{"compound": "Mg2Cd3S2Se3", "space_group": "Cm", "system": "Be substituting for Mg (next to 1 S and 3 Se), 1 in 6", "method": "r2SCAN", "a-axis lattice constant [Å]": 21.68, "lattice parameter b [Å]": 4.169, "c-axis lattice parameter [Å]": 5.868, "mean dopant-site bond length (CN = 4) [Å]": 2.258, "volume change per atom [%]": -2.756}
{"compound": "Ba2CuZn7 intermetallic", "space_group": "P-4m2", "system": "gallium on the zinc site (site 2 of 5), Ga doping level: 7.14%", "method": "r2SCAN", "remark": "doubtful: the k-mesh, or the interpolation on it, may be too coarse", "a-axis lattice constant [Å]": 4.502, "c-axis lattice parameter [Å]": 10.64, "mean dopant-site bond length (CN = 4) [Å]": 2.610, "volume change per atom [%]": -0.805}
{"compound": "BaPdMnGa intermetallic", "space_group": "Cm", "method": "LDA", "electronic DOS in a window of about ±0.4 eV centered on the Fermi energy [states/eV per atom]": 0.754, "degree of spin polarisation around EF [%]": -27.57, "largest local spin magnetic moment μ_spin [Bohr magnetons]": 3.625}
{"compound": "ordered MgGa0.5In1.5O4", "space_group": "R3m", "method": "MACE-MPA-0 (machine-learned potential)", "bulk elastic modulus [GPa]": 133}
{"compound": "Y8FeGa2 intermetallic", "space_group": "C2/m", "method": "r2SCAN+rVV10", "cell volume per atom [Å3/atom]": 26.0}
{"compound": "tin germanide (SnGe2)", "space_group": "I-4m2", "system": "(100) face, H-capped slab of thickness 8.4 Å", "method": "HSE12+SOC", "computed Eg [eV]": 1.26}
{"compound": "gold antimonide (Au2Sb)", "space_group": "P63/mmc", "system": "(11-20) face, 10.4 Å thick film", "method": "rev-vdW-DF2", "remark": "doubtful: it includes the strain energy of another functional's geometry", "surface energy σ [J m⁻²]": 0.92}
{"compound": "K2MgGeS4", "space_group": "C2", "system": "(100) surface, 7.1 Å film", "method": "r2SCAN+D3(BJ)", "EA [eV]": 1.57}
{"compound": "Hf3S2SeTe3", "space_group": "P31m", "method": "r2SCAN+D3(BJ)", "remark": "doubtful: the gap is so narrow that the bands may be crossed or inverted", "computed Eg [eV]": 0.07}
{"compound": "Mn2FeGaC", "space_group": "P2/m", "system": "Ge substituting for C, 1 in 6", "method": "HSE06", "remark": "doubtful: it includes the strain energy of another functional's geometry", "substitution energy [eV]": 2.84}
{"compound": "La2Pd3Ga4Sn intermetallic", "space_group": "P-4m2", "system": "neutral lanthanum antisite on the gallium site (site 3 of 3), relative to the pure elements, supercell of 30 atoms", "method": "PBEsol", "E_form [eV]": 1.55}
{"compound": "CoNi3Cu2Al6 intermetallic", "space_group": "Amm2", "system": "neutral missing nickel atom (site 3 of 3), supercell size: 24 atoms", "method": "HSE06", "electronic DOS in a window of about ±0.4 eV centered on the Fermi energy [states/eV per atom]": 0.288}
{"compound": "Ag10CuAu3 intermetallic", "space_group": "Pm", "method": "PBEsol", "formation energy [eV per atom]": 0.00}
{"compound": "Ni5GeSi", "space_group": "P4/mmm", "system": "neutral missing germanium atom, relative to the pure elements, supercell of 28 atoms", "method": "LDA", "remark": "doubtful: it includes the strain energy of another functional's geometry", "E_form [eV]": 4.24}
{"compound": "magnesium cadmium oxide (MgCd2O3)", "space_group": "Cmc21", "method": "PBEsol", "a-axis lattice constant [Å]": 10.51, "lattice parameter b [Å]": 6.061, "c-axis lattice parameter [Å]": 5.464}
{"compound": "Ca2SCl2", "space_group": "R-3m", "method": "r2SCAN+D3(BJ)", "a-axis lattice constant [Å]": 4.037, "c-axis lattice parameter [Å]": 27.13, "density [g/cm3]": 2.382, "mean nearest-neighbour distance [Å]": 2.749, "average distance from Ca to its 6 nearest neighbors [Å]": 2.786}